Computed values

With r2SCAN meta-GGA, we obtain for ordered PdIn₀.₂Al₀.₈ (space group P4/mmm) an average volume of palladium atoms by Bader partitioning of 21.1 Å³, an average volume of indium atoms by Bader partitioning of 16.9 Å³ and an average volume of aluminum atoms by Bader partitioning of 6.5 Å³.